DFT results

Task: estimate the r2SCAN meta-GGA result for the (0 0 1) face of tetragonal Ti₅CN₄ in I4/mmm (10.6 Å film).
Answer: DOS within ~0.2 eV of E_F 0.513 states/eV per atom

Task: estimate the r2SCAN meta-GGA result for a film, in (001) orientation, of Mg₂Pd₄Sn₃ (about 9 Å thick ({0001} on the underlying hexagonal axes), with Ga for the outermost Sn).
Answer: DOS within ~0.2 eV of E_F 0.435 states/eV per atom

Q: What does DFT (PBEsol) give for the (0 0 1) face of monoclinic Ti₂NbPd₈ in C2/m (6.0 Å film)?
A: The DOS within ~0.2 eV of E_F is 0.655 states/eV per atom.

Task: estimate the HISS result for the (1 0 0) face of tetragonal TaNb₆ in I4/mmm (6.5 Å film) (remark: doubtful: the cells may differ in a second way, such as a distortion that only some of them made, so their differences needn't come from the stated change).
Answer: DOS within ~0.2 eV of E_F 0.839 states/eV per atom

Q: What does r2SCAN+SOC give for tetragonal Ta₅Mo₃ in P4/mmm?
A: The DOS within ~0.2 eV of E_F is 0.885 states/eV per atom.

Q: What does r2SCAN meta-GGA give for tetragonal MgIrZn in I4mm?
A: The DOS within ~0.2 eV of E_F is 0.241 states/eV per atom and the average Fermi velocity is 7.994 10⁵ m/s.

Q: What does HSE06 hybrid DFT give for the (11-20) surface of GdB2 in P6/mmm (6.5 Å film)?
A: The DOS within ~0.2 eV of E_F is 0.372 states/eV per atom, the spin polarization around the Fermi energy is 3.77 % and the maximum atom-resolved spin moment is 7.106 μB.

Q: What does OFR2 give for orthorhombic WHg₂TlF₆ in Immm?
A: The DOS within ~0.2 eV of E_F is 1.554 states/eV per atom.

Task: estimate the HSE06 hybrid DFT result for the (110) surface of LaY3In2 in Pmc21 (14.0 Å film).
Answer: DOS within ~0.2 eV of E_F 0.659 states/eV per atom

Q: What does HSE06 hybrid DFT give for Ni2Sn2Sb in P21/m?
A: The DOS within ~0.2 eV of E_F is 0.318 states/eV per atom.

Q: What does DFT-LDA give for the (1 0 0) face of tetragonal LaPtAlSi₂ in I4mm (13.0 Å film)?
A: The DOS within ~0.2 eV of E_F is 0.328 states/eV per atom.

Q: What does HSE06 hybrid DFT give for the (1 1 0) face of tetragonal Ta₅W₄Mo in P4/mmm (9.1 Å film) (remark: doubtful)?
A: The DOS within ~0.2 eV of E_F is 0.552 states/eV per atom.

Q: What does HSE06 hybrid DFT give for the (0 0 1) face of monoclinic CeRuSn in C2/m (14.4 Å film)?
A: The DOS within ~0.2 eV of E_F is 0.387 states/eV per atom.

Q: What does r2SCAN meta-GGA give for the (110) surface of YPtPdIn in F-43m (7.1 Å film)?
A: The DOS within ~0.2 eV of E_F is 0.564 states/eV per atom.

Task: estimate the DFT (PBEsol) result for the (1 0 0) face of orthorhombic CuZn₂Al in Pmmn (8.6 Å film) (remark: doubtful).
Answer: DOS within ~0.2 eV of E_F 0.291 states/eV per atom

Q: What does DFT-LDA give for the (110) surface of MnCoPt2Ni2 in P2/m (13.7 Å film)?
A: The DOS within ~0.2 eV of E_F is 1.295 states/eV per atom, the spin polarization around the Fermi energy is -19.82 % and the maximum atom-resolved spin moment is 3.840 μB.

Q: What does r2SCAN meta-GGA give for cubic Hf₃Si in Pm3̄m?
A: The DOS within ~0.2 eV of E_F is 0.749 states/eV per atom and the average Fermi velocity is 4.064 10⁵ m/s.

Task: estimate the DFT (PBEsol) result for TiTaMo2 in Cmcm.
Answer: DOS within ~0.2 eV of E_F 1.226 states/eV per atom, G_Hill 46.66 GPa, VRH-averaged elastic modulus E 130.5 GPa, Poisson's ratio ν_H in the Hill approximation 0.398, polycrystalline longitudinal elastic wave velocity v_l 5.006 km/s and transverse elastic wave velocity in the polycrystal 2.057 km/s

Task: estimate the SG4 result for a 2D sheet of monoclinic TiSnSSe₃ in Cm (2 layers).
Answer: DOS within ~0.2 eV of E_F 0.262 states/eV per atom

Q: What does BEEF-vdW give for the (112̄0) face of rhombohedral Ba₂ZnAl in R3m (6.7 Å film)?
A: The DOS within ~0.2 eV of E_F is 1.171 states/eV per atom.

Task: estimate the HISS+SOC result for a film, in (112̄0) orientation, of BaSrPtSi (about 11 Å thick (on the ordered crystal's own axes)).
Answer: DOS within ~0.2 eV of E_F 0.568 states/eV per atom

Task: estimate the r2SCAN meta-GGA result for the (112̄0) face of rhombohedral titanium in R3̄m (4.3 Å film).
Answer: DOS within ~0.2 eV of E_F 1.304 states/eV per atom

Task: estimate the MS1 result for the (1 0 0) face of tetragonal Mg₂IrSi₂ in P4/mbm (15.5 Å film).
Answer: DOS within ~0.2 eV of E_F 0.357 states/eV per atom

Q: What does DFT (PBEsol) give for the (1 0 0) face of monoclinic Ag₂Al in C2/c (14.2 Å film)?
A: The DOS within ~0.2 eV of E_F is 0.304 states/eV per atom.